Calculated properties

According to Boltzmann equation in r2SCAN+U, CuNaK2F6 elpasolite has a mean width of the phonons, as a share of their frequency, at 300 K by the Boltzmann equation in r2SCAN+U of 14.3 %.

According to Boltzmann equation in r2SCAN+U, nickel(II) sulfate (Pnma) (temperature: 300) has a mean width of the phonons, as a share of their frequency, at 300 K by the Boltzmann equation in r2SCAN+U of 2.45 % and a share of the lattice thermal conductivity that is tunnelling between modes at 300 K by the Boltzmann equation in r2SCAN+U of 10.40 %.